Computed values

When Heusler FeCo2Ge (Fm-3m) is calculated with r2SCAN meta-GGA, the density of states within about 0.4 eV of the Fermi level is 0.256 states/eV per atom and the largest spin moment on one atom is 3.103 μB.
When Ge replacing P (site 2 of 2) in Cu3P2O8 (R3) (1 in 4) is calculated with r2SCAN meta-GGA (remark: not the ground state), the largest spin moment on one atom is 0.674 μB.